First-principles data

[r2SCAN] monoclinic ZrO2, Nb_Zr-H_i complex, in its lowest form at each charge (remark: the supercell may bias an open shell's anisotropy; not checked against measurements): slope of the formation energy with tensile biaxial strain in the (001) plane (charge +1, Fermi level at the valence band top) = 4 meV/%, slope of the formation energy with tensile strain under uniaxial stress along [100] (charge +1, Fermi level at the valence band top) = 32 meV/%
[ωB97M-V/C-PCM//B3LYP-D4] breaking of the Sn-O bond by HF(aq) in tin silicate modeled as the cluster SnF3-OSi(OH)3, 3 further explicit waters, etchant at 1 mol/L, a path on which the metal first binds the new group (remark: this method missed its lab check; includes the metal's uptake of water; the metal may hold too few waters; forms with a further bridge, which can be much lower, were left out): Gibbs energy of the reactant complex relative to the separated reactants (25 °C) = -109.8 kJ/mol, Gibbs energy of the first transition state relative to the separated reactants (Sn-F forms, 25 °C) = -72.4 kJ/mol, Gibbs energy of the first intermediate relative to the separated reactants (with the bond whole and a new group other than water on the metal, 25 °C) = -125.3 kJ/mol, Gibbs energy of the second transition state relative to the separated reactants (H transfer, 25 °C) = -117.9 kJ/mol, Gibbs energy of the second intermediate relative to the separated reactants (with the bond whole and a new group other than water on the metal, 25 °C) = -127.4 kJ/mol, Gibbs energy of the third transition state relative to the separated reactants (Sn-O breaks, 25 °C) = -81.9 kJ/mol
[rev-vdW-DF2//r2SCAN+rVV10] HfOF2 (amorphous), reaction Hf* + 4 F* + 4 SiBr4(g) → Hf vacancy + HfBr4(g) + 4 SiFBr3(g) at a top Hf atom (originally bonded to 6 F), 1.39 nm² cell (remark: r2SCAN+rVV10 missed its lab check on which materials etch; one site of one small amorphous model): overall reaction energy per atom removed = 1.20 eV
[PBEsol on rescaled r2SCAN geometries] RuO2 [P4_2/mnm], one F atom captured by the O monovacancy, F next to 3 Ru and 1 O, including the vacancy's formation, F taken from HF with release of H2, removed O referred to the pure element (remark: not checked against measurements; run without spin, though r2SCAN would give the crystal moments): solution energy (without zero-point energy) = 2.52 eV, solution energy (with zero-point energy from r2SCAN) = 2.48 eV
[HSE06-D3(BJ)//r2SCAN+rVV10] bare α-Al2O3(0001), reaction SiH2(NHtBu)2 → SiH2(NHtBu)* + NHtBu* (dissociative adsorption), 1.37 nm² cell: computed gap of the thin slab with its surface states (before the step) = 6.16 eV, highest occupied level of the slab (before the step, relative to vacuum) = -7.43 eV, lowest unoccupied level of the slab (before the step, relative to vacuum) = -1.27 eV
[B2GP-PLYP-D3(BJ)//ωB97X-D3(BJ)] gas-phase dissociative ionization e⁻ + Pt(CO)2(NMe3) → Pt(CO)2 + NMe3⁺ + 2 e⁻ (remark: not checked against measurements): thermochemical threshold energy at 0 K = 8.47 eV
[RPBE//rev-vdW-DF2] reaction Ir(EtCp)(cod)* → Ir(EtCp)* + cod* on Ir(111) precovered with 5.6 NH per nm², 1.61 nm² cell, cod: 1,5-cyclooctadiene (remark: the layer has a lower arrangement that the search missed; the search may have missed a lower arrangement of the layer; the path may rise further; only an estimate, as no saddle converged; DFT didn't follow the whole path): energy of the transition state relative to the gas-phase reactant = 2.82 eV
[LDA] wurtzite Al0.75Sc0.25N with 2.08% of the anions replaced by P, stress-free, one quasi-random Al36Sc12PN47 cell, uniform polarization reversal through the layered hexagonal structure (remark: the same calculation in r2SCAN+rVV10 missed its lab check; real films switch at far lower fields): intrinsic coercive field from the path's steepest slope (forward) = 15.0 MV/cm, intrinsic coercive field from the path's steepest slope (backward) = 14.4 MV/cm
[PBE0-D3(BJ)/SMD//B3LYP-D4 with 12 explicit outer waters] the aqueous equilibrium [Au(H2O)2]⁺ + Br⁻ ⇌ [AuBr(H2O)] + H2O (remark: the same calculation in ωB97M-V/SMD missed its lab check; the method's mean absolute error on like measurements is 3.3 log units): log10 of the binding constant at 25 °C = 10.4
[harmonic transition-state theory on optB88-vdW//rev-vdW-DF2] reaction Ru(C2H5)Cp(CO)2* → Ru(C2H5)Cp(CO)* + CO* on Ru(10-15) precovered with 4.1 C2H5 per nm², 1.69 nm² cell (remark: the same calculation in rev-vdW-DF2 missed its lab check on clean surfaces' barriers; may be too fast, as any rise to the separated fragments isn't counted): log10 of the forward rate constant in s⁻¹ (200 °C) = 11.2, log10 of the forward rate constant in s⁻¹ (300 °C) = 11.5, log10 of the forward rate constant in s⁻¹ (400 °C) = 11.8
[r2SCAN] Re [P6_3/mmc], in shear on (10-10) along [-12-10], other stresses relaxed (remark: in r2SCAN the structure is unstable, or nearly so, even before it's strained): strain normal to the plane (at 1.4% shear strain) = 0.0 %, strain normal to the plane (at 3.5% shear strain) = 0.2 %, strain normal to the plane (at 7% shear strain) = 0.8 %, strain normal to the plane (at 10.5% shear strain) = 2.0 %, strain normal to the plane (at 12.2% shear strain) = 2.6 %, strain normal to the plane (at 14% shear strain) = 3.2 %
[HSE06] InGaZnO4 [P2/m], point defect Rh_Ga, Ga and Zn ordered in rows, charge 0, spin 1, about Cs symmetry, nucleus: O with 2 Zn at 1.96 to 1.97 Å, 1 Rh at 2.02 Å and 1 Ga at 2.08 Å, 2.02 Å from the atom with the most spin: principal ¹⁷O hyperfine value (smallest in size) = -14.1 MHz, principal ¹⁷O hyperfine value (middle in size) = -30.9 MHz, principal ¹⁷O hyperfine value (largest in size) = -44.1 MHz, core-polarization part of the isotropic ¹⁷O hyperfine coupling = 12.4 MHz